Simulation summary

1. H transfer from adsorbed HCOOH to the surface, leaving adsorbed HCOO, on Ir(211) already bearing 1.6 MeCp ligands per square nanometer, 1.82 nm² of surface per periodic cell: harmonic transition-state theory on r2SCAN+rVV10//rev-vdW-DF2 (remark: the same calculation in rev-vdW-DF2 missed its lab check on clean surfaces' barriers) decadic logarithm of the forward rate coefficient in s⁻¹ at 200 °C 12.5, decadic logarithm of the forward rate coefficient in s⁻¹ at 300 °C 12.6, decadic logarithm of the forward rate coefficient in s⁻¹ at 400 °C 12.7, log10 k_b (s⁻¹ per site, unit coverages) at 300 °C 0.1
2. decomposition of N2O* to N2* + O* on the (0001) surface of ruthenium precovered with ethylbenzene at 1.3 molecules per square nanometer, 1.59 nm² cell, PhEt: ethylbenzene: harmonic transition-state theory on optB88-vdW//rev-vdW-DF2 (remark: the same calculation in rev-vdW-DF2 missed its lab check on clean surfaces' barriers) decadic logarithm of the forward rate coefficient in s⁻¹ at 200 °C 12.2, decadic logarithm of the forward rate coefficient in s⁻¹ at 300 °C 12.4, decadic logarithm of the forward rate coefficient in s⁻¹ at 400 °C 12.5, log10 k_b (s⁻¹ per site, unit coverages) at 300 °C -12.4, common logarithm of the reaction probability per surface collision from the gas phase at 300 °C, layer blocking not included 0.0
3. CH3OH(ads) → CH3(ads) + OH(ads) on Rh(211) at an acac precoverage of 1.7 nm⁻², 1.78 nm² cell, acac: acetylacetonate: harmonic transition-state theory on RPBE//rev-vdW-DF2 decadic logarithm of the forward rate coefficient in s⁻¹ at 200 °C -5.1, decadic logarithm of the forward rate coefficient in s⁻¹ at 300 °C -1.9, decadic logarithm of the forward rate coefficient in s⁻¹ at 400 °C 0.3, log10 k_b (s⁻¹ per site, unit coverages) at 300 °C -7.3, common logarithm of the reaction probability per surface collision from the gas phase at 300 °C, layer blocking not included -15.9